[ωB97M-V//ωB97X-D3(BJ)] gaseous MoCl4(NHMe2), name: tetrachloro(dimethylamine)molybdenum (remark: not checked against measurements): EA_ad = 2.84 eV
[r2SCAN on r2SCAN+rVV10 geometries] dried amorphous SiO2 substrate with exposed, strained silicon sites and 1.4 × 10¹⁴ free OH groups per cm², reacted tBuCOOH (split into C5H9O2 (on Si) and H (on O)), adsorbate coverage of 0.69 per nm² (remark: one small patch, and a learned potential made the glass; the surface is metastable, as it has a lower form; other products may be lower): E_vac(with adsorbate) − E_vac(without adsorbate) = -0.41 eV